DFT results

DFT-PBE predicts that a neutral missing gallium atom (VGa) (site 3 of 3) in GaAlN2 (gallium aluminum nitride) in P3m1 (48-atom supercell, referenced to the pure elements) (remark: doubtful) has a defect formation energy of 6.76 eV.

PET-OMat-S (machine-learned potential) predicts that a neutral Ta-on-Te antisite (site 1 of 3) in TaMo3S5Te3 in Pm (24-atom cell, from the pure elements) (remark: doubtful: it includes the strain energy of another functional's geometry) has a defect formation energy of 2.11 eV.

PW91 predicts that a neutral Hf vacancy in a sheet of HfSSe (36-atom cell, from the pure elements) (remark: doubtful: it includes the strain energy of another functional's geometry) has a defect formation energy of 7.66 eV.

SevenNet-l3i5 (machine-learned potential) predicts that neutral interstitial lithium (Li_i) in GeSi in Pmma (supercell size: 32 atoms, chemical potential limit: Ge-rich) has a defect formation energy of -0.14 eV.

SevenNet-0 (machine-learned potential) predicts that a neutral missing magnesium atom (VMg) in CdMg2O3 (cadmium magnesium oxide) in I-4m2 (30-atom supercell, referenced to the pure elements) has a defect formation energy of 7.75 eV.

r2SCAN+D4 predicts that a neutral missing sulfur atom (VS) (site 2 of 6) in InS6Sb3 in Cm (30-atom supercell, referenced to the pure elements) (remark: doubtful: it includes the strain energy of another functional's geometry) has a defect formation energy of 1.59 eV.

SevenNet-l3i5+D3(BJ) (machine-learned potential) predicts that a neutral missing indium atom (VIn) (site 2 of 6) in In6SSe5 in P1 (36-atom supercell, referenced to the pure elements) has a defect formation energy of 1.67 eV.

WC predicts that a neutral missing hafnium atom (VHf) in HfZrSe4 (hafnium zirconium selenide) in I-4m2 (30-atom supercell, referenced to the pure elements) (remark: doubtful: it includes the strain energy of another functional's geometry) has a defect formation energy of 6.07 eV.